DFT results

compound	system	method	bond order (Wiberg) of the Si–Sb linkage to the departing fragment	intrinsic atomic orbital partial charge on the central silicon atom [e]	leaving-antimony IAO charge [e]	Wiberg bond index (WBI) for the new Si-F bond
the second intermediate in the aqueous cleavage of the Si-Sb bond of SiH2(OH)-SbH2 (a cluster model of antimony-doped silicon) by HF2⁻ with NH4⁺	3 further explicit waters, etchant at 1 mol/L, its parts already together, associative path; at this point: with the bond broken and a new group on the center	ωB97M-V/SMD//B3LYP-D4	0.06	1.43	-0.59	0.61